First-principles data

Task: estimate the TASK result for V_O with 2 added H near the a-Al₂O₃/a-InGaZn₄O₇ interface (z = 6.4 Å into amorphous InGaZn₄O₇, with z = 0 at interface 1) (remark: one site in one model; a metastable level in HSE06; the same calculation in HSE06 missed its lab check).
Answer: E_t − E_v (+1/0), a-InGaZn₄O₇ 1.18 eV

Q: What does DFT-HSE06 give for V_O with 2 added H near the a-HfO₂/a-InGaZn₄O₇ interface (z = 0.9 Å into amorphous InGaZn₄O₇, with z = 0 at interface 2) (remark: one site in one model; a metastable level; the passivant doesn't stay bonded at the defect; the defect moves or rebonds away from this site; includes a wider rearrangement of the stack; its depth differs with its charge; this method missed its lab check)?
A: The E_t − E_v (+3/+2), a-InGaZn₄O₇ is 1.20 eV.